First-principles data

According to HSEsol, Ag3Bi2SbS6 (space group P-3m1) (at 6 GPa) has a calculated band gap of 0.52 eV.
At the non-SCC DFTB (tight binding) level, wurtzite BN (-2% biaxial strain in the (11-20) plane) shows a calculated band gap of 8.73 eV. When unstrained BN (hexagonal, P63/mmc) is measured, the band gap is 6.4 eV (approximate).
According to PBE+SOC, In2GaP3 (space group Imm2) (+0.75% uniaxial strain along [100]) has a calculated band gap of 1.04 eV.
According to HSE06, Cs3CdBr5 (space group I4/mcm) (on the lattice of Cs3ZnBr5) has a calculated band gap of 4.34 eV.
According to PBEsol+D3, SiSe2 (space group P-3m1) has a calculated band gap of 0.26 eV. In the lab, SiSe2 (phase not stated) shows a band gap of 2.4 eV.
According to LAK, GeSb2SeTe3 (space group Imm2) (at 3 GPa) has a calculated band gap of 0.00 eV.
At the PBE level, Sb2O2Te (space group R3m) shows a calculated band gap of 0.33 eV.
According to revPBE, In2Ga3Al3N8 (space group Pm) has a calculated band gap of 1.27 eV.